Calculated properties

[r2SCAN+rVV10] CsLiCaCl4 (P21/m): mean electron effective mass = 0.54 electron masses
[r²SCAN] monoclinic CaBa2B2S6 (C2/m): mean electron effective mass = 1.00 electron masses
[r²SCAN] CsBa(CO3)F (P-6m2): mean electron effective mass = 0.56 electron masses
[r²SCAN] SrY2F8 (C2): mean electron effective mass = 2.60 electron masses
[r²SCAN] monoclinic ZnN6 (C2): mean electron effective mass = 1.60 electron masses
[r2SCAN+rVV10] orthorhombic HfMgBa2S5 (Cmc2_1): mean electron effective mass = 0.55 electron masses
[r2SCAN+U] monoclinic MnCo3Li3O8 (C2/m): mean electron effective mass = 3.00 electron masses
[r²SCAN] tetragonal TiCu4Te4 (I-42m): mean electron effective mass = 1.00 electron masses
[r2SCAN+rVV10] monoclinic C10H7N5O2 (Cc): mean electron effective mass = 7.20 electron masses
[r²SCAN] tetragonal Sn4Au4Hf3 (I-42m): mean electron effective mass = 0.55 electron masses
[r2SCAN+rVV10] monoclinic CaO2Cl2 (C2/m): mean electron effective mass = 32.00 electron masses
[r2SCAN+rVV10] orthorhombic AlBa2SbSe5 (Cmc2_1): mean electron effective mass = 0.62 electron masses
[r²SCAN] cubic IrZrSb (F-43m): mean electron effective mass = 0.44 electron masses
[r²SCAN] monoclinic CdP4 (P2_1/c): mean electron effective mass = 0.55 electron masses
[r2SCAN+U] rhombohedral CrAl3Zn2O8 (R-3m): mean electron effective mass = 1.50 electron masses
[r2SCAN+rVV10] trigonal ordered CaI0.5Br1.5 (P-3m1): mean electron effective mass = 0.99 electron masses
[r²SCAN] trigonal Pb2K2Ge2O7 (P-3): mean electron effective mass = 0.59 electron masses
[r2SCAN+rVV10] rhombohedral Sn3RaBr8 (R-3m): mean electron effective mass = 0.83 electron masses
[r²SCAN] triclinic Pb3AlF9·H2O (P-1): mean electron effective mass = 1.50 electron masses
[r²SCAN] cubic Cu3Er3Sb4 (I-43d): mean electron effective mass = 0.27 electron masses
[r²SCAN] monoclinic CuTbS2 (P2_1/c): mean electron effective mass = 0.46 electron masses
[r2SCAN+rVV10] monoclinic UIn2Cl4F2 (C2/m): mean electron effective mass = 29.00 electron masses
[r2SCAN+rVV10] C10H18Cl3N2O5Tb (P-1): mean electron effective mass = 4.80 electron masses
[r2SCAN+rVV10] Sr2ZnSbP (P21/m): mean electron effective mass = 0.63 electron masses
[r2SCAN+rVV10] RbCdNpTe3 (P21/m): mean electron effective mass = 0.47 electron masses
[r²SCAN] monoclinic VAsO4 (P2_1/c): mean electron effective mass = 21.00 electron masses
[r2SCAN+rVV10] triclinic RhGd6Cl10 (P-1): mean electron effective mass = 10.00 electron masses
[r²SCAN] NiAs-type BaO (P6_3/mmc): mean electron effective mass = 0.58 electron masses [experimental value: BaO (phase not stated): electron mass 0.86 m_e (500 to 700 K, polaron, Hall mobility)]
[r2SCAN+U+rVV10] PbMnCl4 (I41/amd): mean electron effective mass = 1.10 electron masses
[r²SCAN] Ba2PN3 (P-1): mean electron effective mass = 0.77 electron masses
[r²SCAN] rhombohedral PdBaF6 (R-3): mean electron effective mass = 4.20 electron masses
[r2SCAN+rVV10] orthorhombic CdLaRbSe3 (Cmcm): mean electron effective mass = 0.29 electron masses